{"formula": "bare Co(0001)", "case": "reaction MoO2Cl2 → MoO2Cl* + Cl* at a full inhibitor layer of (dimethylamino)trimethylsilane (bound by SiMe3(NMe2) → SiC5H14N* + ½ H2; 2.0 per nm²), less one molecule per cell,, 1.47 nm² cell, gas at 10 Pa", "xc": "transition-state theory on r²SCAN+rVV10", "remark": "not checked against measurements; an upper limit; with estimated vibrations", "log10 of the net rate per site in s⁻¹ at 250 °C, ignoring competing reactions": 4.2, "log10 of the net rate per site in s⁻¹ at 400 °C, ignoring competing reactions": 4.2, "log10 of the net rate per site in s⁻¹ at 550 °C, ignoring competing reactions": 4.1}
{"formula": "InGaZnO4 in the amorphous state", "case": "O atom (bonded to 3 In and 1 Zn; 3.19 Å from the defect) at interstitial H (charge -1; as a hydroxyl; nearest metals Zn at 2.4 Å, Zn at 2.4 Å, Zn at 2.4 Å, Zn at 2.9 Å and Zn at 3.0 Å)", "xc": "DFT (r2SCAN)", "remark": "such values missed their lab check; a learned potential made the glass; metals trap two of the electrons, and in HSE06 such forms are almost never as stable as charge +1; includes a lasting rearrangement of the glass; the sign means little, as η is near 1", "¹⁷O quadrupole coupling constant (C_Q) [MHz]": 2.86, "asymmetry parameter η of the electric field gradient tensor": 0.98}
{"formula": "coherently strained Re on Ir(111)", "case": "2-layer film", "xc": "r²SCAN+rVV10", "electron work function [eV]": 5.20, "shortest adlayer–Ir(substrate) interatomic distance, first adlayer [Å]": 2.71, "net Bader charge per atom of the first layer [e]": 0.31, "layer-resolved Hirshfeld spin moment per atom of the top layer, absolute value [μB]": 0.00, "d-band center of the top layer relative to the Fermi level [eV]": -0.51}
{"formula": "the reaction CH3CO* → CH3C* + O* on Rh(211)", "xc": "harmonic transition-state theory on optB88-vdW//rev-vdW-DF2", "remark": "the same calculation in rev-vdW-DF2 missed its lab check on barriers", "base-10 logarithm of the forward reaction rate constant in s⁻¹ at 200 °C": 1.3, "base-10 logarithm of the forward reaction rate constant in s⁻¹ at 300 °C": 3.1, "base-10 logarithm of the forward reaction rate constant in s⁻¹ at 400 °C": 4.3, "log10 of the site-normalized backward rate constant in s⁻¹ at unit coverages, 300 °C": 2.1}
{"formula": "TiN(111)/orthorhombic Hf0.5Zr0.5O2/TiN(111) stack", "case": "model's 4 Zr atoms bonded to six O in the orthorhombic Hf0.5Zr0.5O2 in a stack", "xc": "PBEsol on r²SCAN geometries", "remark": "atoms' shifts narrowly missed their lab check; one small model of the interface; the stack's own moments are left out; the shift's zero is unsure by a few tenths of an eV", "mean initial-state Zr 3d binding-energy shift (relative to the mean line 3 to 5.5 Å from the metal in the orthorhombic Hf0.5Zr0.5O2) [eV]": -0.80, "lowest initial-state Zr 3d binding-energy shift (relative to the mean line 3 to 5.5 Å from the metal in the orthorhombic Hf0.5Zr0.5O2) [eV]": -1.05, "highest initial-state Zr 3d binding-energy shift (relative to the mean line 3 to 5.5 Å from the metal in the orthorhombic Hf0.5Zr0.5O2) [eV]": -0.26}
{"formula": "dissociation of SiH3I* into SiH2I* and H* on the Si-terminated TiSi(210) surface (lattice parameters b < c < a)", "xc": "RPBE//rev-vdW-DF2", "remark": "not checked against measurements", "ΔE of reaction with adsorbates at infinite separation [eV]": 0.06}
{"formula": "the aqueous conversion of [Hf(C4H3O6)(OH)2(H2O)]⁻ (distorted octahedral, singlet, ligand bound by 1 alcohol O and 2 carboxyl O, protonated at alcohol O) to [Hf(C4H3O6)(OH)2(H2O)2]⁻ (pentagonal bipyramidal, singlet, ligand bound by 1 alcohol O and 2 carboxyl O, protonated at alcohol O)", "case": "balanced by liquid water; ligand, in any protonation state: L-tartrate", "xc": "PBE0-D3(BJ)/SMD//B3LYP-D4 with no outer waters", "remark": "not checked against measurements", "standard Gibbs energy change at 25 °C [kJ/mol]": 16.5}
{"formula": "aqueous-phase scission of the silicon–oxygen bond in Si(OSiH3)(OH)2-OSiH3 (a molecular model for SiO2) by the H2PO4⁻ ion", "case": "3 additional explicit water molecules, 1 M etchant, associative mechanism", "xc": "PBE0-D3(BJ)/SMD//B3LYP-D4", "remark": "this method missed its lab check", "Gibbs free energy barrier at 25 °C (largest rise from the reactants or any preceding minimum) [kJ/mol]": 53.9, "log10 of the per-bond transition state theory rate in s⁻¹ at 25 °C in 1 M etchant": 3.3}
{"formula": "aqueous cleavage of the Si-H bond of Si(SiH3)(CH3)(OH)-H (a cluster model of silicon with carbon) by HF2⁻", "case": "3 additional explicit water molecules, 1 M etchant, associative mechanism", "xc": "PBE0-D3(BJ)/SMD//B3LYP-D4", "remark": "this method missed its lab check", "Gibbs free energy barrier at 25 °C (largest rise from the reactants or any preceding minimum) [kJ/mol]": 63.3, "log10 of the per-bond transition state theory rate in s⁻¹ at 25 °C in 1 M etchant": 1.7}
{"formula": "slab of AlN(0001) with NH3 on one quarter of the topmost Al atoms and NH2 on all the others", "case": "etch step *Al + *NH2 + HF(g) + HF(g) → *Al-F + HF(g) + NH3(g) (HF turning NH2 into NH3, with a second HF as the proton's relay), lateral cell size: 1.00 nm²", "xc": "r²SCAN+rVV10", "remark": "not checked against measurements; a higher saddle may lie on the way; the polar slab has an unscreened field; the saddle covers only a later part of the step", "activation barrier with respect to the path's initial configuration [eV]": 1.75, "E(TS) − E(separated reactants) [eV]": 0.01}
{"formula": "Hf in place of one Al atom 4.1 Å below the Al/Co-terminated CoAl(110) surface", "xc": "rev-vdW-DF2", "remark": "this method missed its lab check on pure metals", "substitutional formation energy E_form (Hf supplied by solid hafnium, Al removed to solid aluminum) [eV]": 0.51}
{"formula": "a-InGaZnO (In:Ga:Zn = 2:1:1)", "case": "Zn atom (bonded to 4 O; 3.53 Å from the defect) at interstitial H (charge +1; as a hydroxyl; nearest metals Ga at 2.5 Å, In at 2.7 Å, In at 3.0 Å, In at 3.3 Å and Zn at 3.5 Å)", "xc": "LAK on r²SCAN geometries", "remark": "such values missed their lab check; a learned potential made the glass", "C_Q(⁶⁷Zn) [MHz]": 26.7}
{"formula": "CClBrI → CClI + Br (gas phase)", "xc": "r²SCAN-D4//ωB97X-D3(BJ)", "remark": "not checked against measurements", "bond cleavage energy at 0 K [eV]": 2.52}
{"formula": "intermediate in the aqueous cleavage of the Si-H bond of SiH(SiH3)2-H (a cluster model of silicon) by HF2⁻", "case": "no further explicit waters, etchant at 1 mol/L, associative path; at this point: adduct", "xc": "B3LYP-D4/C-PCM", "length of the Si–H bond to the leaving group [Å]": 1.677, "d(Si–F) of the new bond [Å]": 1.762, "bond angle between the newly attached and departing groups [degrees]": 179}
{"formula": "cubic iron monoaluminide (FeAl)", "sg": "Pm-3m, no. 221", "case": "shear displacement by [001] across the (110) plane", "xc": "DFT (r2SCAN)", "remark": "not checked against measurements; the true top may lie between two points", "unstable stacking fault energy γ_usf with in-plane relaxation also allowed [mJ/m²]": 780, "normalized displacement at the GSFE curve maximum, with sideways relaxation also allowed": 0.76}
{"formula": "beta-Si3N4", "sg": "P63/m", "case": "N on Si's site, net spin 1 μB at charge -2 and 0 μB at charge -3", "xc": "HISS + one-dimensional multiphonon theory with HSE06 coupling", "remark": "the repulsion is overstated; such values missed their lab check badly, and real capture can be far faster", "direct multiphonon-emission cross section for conduction-band electron capture at 300 K, q = -2 [cm²]": 1e-19}
{"formula": "hydroxylated wurtzite ZnO(0001), with 5.6 bridging OH per nm²", "case": "C atom (in C2H6Ga; bonded to 3 H and Ga; one of 2 alike) of the adsorbed product of the step O-H* + GaMe3 → O-GaMe2* + CH4, coverage 0.92 per nm²", "xc": "r²SCAN on r²SCAN+rVV10 geometries", "remark": "the slab has an unscreened polarization field; the product may have lower forms", "C Bader charge (ground state) [e]": -0.38, "Bader charge on C in the core-hole state, including the charge of the hole [e]": -1.19, "Bader electrons gained by the adsorbate upon core-hole creation (overestimates the charge transfer)": 0.15, "spread of initial-state C 1s binding-energy shifts over like sites (maximum minus minimum) [eV]": 0.15}
{"formula": "CH2CCH(ads) → CHCCH(ads) + H(ads) on the Mo(111) surface", "xc": "RPBE//rev-vdW-DF2", "transition-state energy relative to the adsorbed reactant [eV]": 0.74}
{"formula": "the reaction P2* → 2 P* on Si-terminated tetragonal MoSi2(112)", "xc": "harmonic transition-state theory on RPBE//rev-vdW-DF2", "remark": "the surface itself rearranges", "base-10 logarithm of the forward reaction rate constant in s⁻¹ at 200 °C": 8.5, "base-10 logarithm of the forward reaction rate constant in s⁻¹ at 300 °C": 9.3, "base-10 logarithm of the forward reaction rate constant in s⁻¹ at 400 °C": 9.8, "log10 of the site-normalized backward rate constant in s⁻¹ at unit coverages, 300 °C": 7.3}
{"formula": "gas-phase reaction Ag(nacnac) → Ag + nacnac", "case": "nacnac: N,N'-dimethyl-2,4-pentanediiminato", "xc": "PBE0-D3(BJ)", "remark": "not checked against measurements", "bond strength as the dissociation enthalpy at T = 298 K [kJ/mol]": 199.6, "ΔS(298 K, 1 bar) for the reaction [J/(mol K)]": 155}
{"formula": "product complex of the gas-phase oxygen transfer MoO2Cl2 + CO → MoOCl2 + CO2", "case": "spin singlet", "xc": "r²SCAN-D4//ωB97X-D3(BJ)", "remark": "not checked against measurements; spin-contaminated", "H(298 K) − ΣH(free reactants, 298 K) [kJ/mol]": 71.7}
{"formula": "hexagonal ruthenium (Ru)", "sg": "P6_3/mmc, no. 194", "case": "substitutional cobalt (CoRu)", "xc": "DFT (r2SCAN)", "Bader charge on Co [e]": 0.20, "μ(Co) [μB]": 1.57, "V_rel [Å³]": -2.3, "shortest Co-Ru interatomic distance [Å]": 2.62}
{"formula": "cleavage of the CO–OH bond in gas-phase HOCO", "case": "parent molecule: hydroxyformyl radical", "xc": "CCSD(T)//ωB97X-D3(BJ)", "remark": "not checked against measurements", "bond cleavage energy at 0 K [eV]": 0.95}
{"formula": "electron-attachment-induced fragmentation of vapor-phase MoSCl3 into MoSCl2⁻ and neutral Cl", "xc": "r²SCAN-D4//ωB97X-D3(BJ)", "remark": "not checked against measurements", "thermochemical reaction threshold ΔE(0 K) [eV]": 1.21}